DFT results

At the HSE06 level, the Be-vacancy pair (Be_B–Va_N) in h-boron nitride (at the measured lattice, charge +1, spin 1/2, about Cs symmetry, nucleus: B with 3 N at 1.42 to 1.45 Å, 2.53 Å from the atom with the most spin) (remark: this charge is never the stable one) shows a boron-11 quadrupole coupling constant (QCC) of 3.68 MHz, a η_EFG of 0.27, an atomic spin population (Voronoi partitioning) of 0.006 electrons, a spin-up minus spin-down s occupation in the atom's PAW sphere of 0.005 electrons and a site-projected net spin of p character (PAW sphere) of 0.003 electrons.